DFT results

Task: estimate the PBEsol result for AgCrS2 (space group R3m) (+2% biaxial strain in the (0001) plane, other dimensions held).
Answer: magnetic moment 0.75 μB per atom

Task: estimate the r2SCAN result for FeBa3Ge5O14 (space group P1, #1).
Answer: magnetic moment 0.17 μB per atom